First-principles data

At the r2SCAN+D3(BJ)-ATM level, β-SrGeP2O8 ([010] axis strained uniaxially by -0.5%) shows a relative permittivity εr (electronic contribution, averaged over directions) of 2.800 and a polarization-averaged long-wavelength refractive index of 1.673.
At the CAM-B3LYP level, 2H-WTe2 in P6_3/mmc, #194 (under biaxial strain of +0.8% in the (0001) plane) shows a calculated minimum direct energy gap of 3.705 eV.
At the r2SCAN+rVV10 level, B2 YCu shows an average DOS within approximately ±0.4 eV of the Fermi level of 0.605 states/eV per atom.
At the GGA-PBEsol level, K2NaLiSSe in Pmm2 (-1% biaxial strain in the (100) plane) shows a volume per atom of 24.5 Å³/atom.